Computed values

According to DFT-r2SCAN, zinc at the mercury position (ZnHg) (next to 1 Se and 3 Te) in ordered HgSe₀.₅Te₀.₅ (R3m) (substituted fraction x = 1/14) has a computed gap between filled and empty levels of 0.000 eV.
At the DFT-PBEsol level, Ca substituting for Sc in ScCuOTe (Pmm2) (25% Ca) shows a computed gap between filled and empty levels of 0.000 eV.
At the DFT (LDA) level, aluminum at the germanium position (AlGe) in GeSb₂Se₂Te₂ (R3m) (substituted fraction x = 1/4) shows a computed gap between filled and empty levels of 0.000 eV.
At the vdW-DF-cx level, In₃GaPAs₃ (Pmm2) shows a computed gap between filled and empty levels of 0.032 eV.
According to r2SCAN+rVV10, a neutral hafnium-on-platinum antisite defect (HfPt) in HfSnPtSe₆ (P3m1) (36 atoms/cell) has a computed gap between filled and empty levels of 0.065 eV.
According to DFT-HSE06, Sr₃VMnO₈ (R3m) has a computed gap between filled and empty levels of 3.428 eV and a largest spin moment on one atom of 1.781 μB.
According to GFN1-xTB (tight binding), a neutral missing tin atom (VSn) in ordered Sn₀.₁₂₅Si₀.₃₇₅Ge₀.₅ (Pmm2) (32 atoms/cell) has a computed gap between filled and empty levels of 0.000 eV.
At the DFT-PBE level, carbon at the nitrogen position (CN) (site 1 of 4) in Sc₅InN₆ (Cmmm) (substituted fraction x = 1/12) shows a computed gap between filled and empty levels of 0.000 eV.
According to PBE+D3(BJ), Pb substituting for Ga (site 1 of 3) in InGaSb2 (P3m1) (16.7% Pb) has a computed gap between filled and empty levels of 0.000 eV.
At the DFT-HSE06 level, gold at the beryllium position (AuBe) in BeTeO₄ (I4̄) (substituted fraction x = 1/5) shows a computed gap between filled and empty levels of 1.929 eV, a net spin moment of the cell of 1 μB and a largest spin moment on one atom of 0.558 μB.
According to rev-vdW-DF2, HfSSe (P3̄m1) has a computed gap between filled and empty levels of 0.184 eV.
According to DFT (LDA), nitrogen at the oxygen position (NO) (site 8 of 8) in ordered Mg₀.₁₂₅Zn₀.₈₇₅O (P3m1) (doped with 12.5% nitrogen) has a computed gap between filled and empty levels of 0.000 eV.
According to DFT-PBE, tellurium at the antimony position (TeSb) in Ga₄PAs₂Sb (R3m) (substituted fraction x = 1/4) has a computed gap between filled and empty levels of 0.000 eV.
According to DFT-r2SCAN, a sheet of GeSSe (under -1% of biaxial strain in its plane) has a computed gap between filled and empty levels of 0.075 eV.
According to vdW-DF-cx, oxygen at the phosphorus position (OP) (next to 1 Mg and 3 Sn) in MgSnP₂ (P3m1) (substituted fraction x = 1/18) has a computed gap between filled and empty levels of 0.000 eV.
At the DFT-HSE06 level, Mg substituting for Ga in GaAl2N3 (Cmc21) (1 in 4) shows a computed gap between filled and empty levels of 0.000 eV.
According to MS2, niobium at the tin position (NbSn) (site 2 of 2) in SnSSe (P3m1) (doped with 25% niobium) (remark: doubtful: the moment doesn't fit the electron count, so bands are partly filled on this k-mesh) has a computed gap between filled and empty levels of 0.000 eV.
At the HSE06@PBE level, a neutral monovacancy (VSe) in gray selenium (27 atoms/cell) shows a computed gap between filled and empty levels of 0.825 eV.
At the DFT-r2SCAN level, Ta₂Nb₃VN₆ (P3m1) shows a computed gap between filled and empty levels of 0.000 eV.
At the DFT-r2SCAN level, the neutral hydrogen interstitial (Hᵢ) in Si₇Ge₆Sn (Cm) (42 atoms/cell) shows a computed gap between filled and empty levels of 0.000 eV.
At the DFT-PBEsol level, bromine at the tellurium position (BrTe) (site 2 of 2) in Cd₆SSe₃Te₂ (P3m1) (substituted fraction x = 1/6) shows a computed gap between filled and empty levels of 0.000 eV.
According to HSEsol, a neutral missing silicon atom (VSi) (site 7 of 9) in ordered Ge₀.₂₅Si₀.₇₅ (P3m1) (36 atoms/cell) (remark: doubtful: the moment doesn't fit the electron count, so bands are partly filled on this k-mesh) has a computed gap between filled and empty levels of 0.000 eV, a net spin moment of the cell of 2.5 μB and a largest spin moment on one atom of 0.175 μB.
At the DFT-PBE level, a neutral phosphorus interstitial (Pᵢ) in ordered In₀.₂₅Al₀.₇₅P (P3m1) (32 atoms/cell) shows a computed gap between filled and empty levels of 0.000 eV.
At the DFT-PBE level, Cd substituting for In (site 3 of 3) in InAlN2 (P3m1) (16.7% Cd) shows a computed gap between filled and empty levels of 0.000 eV.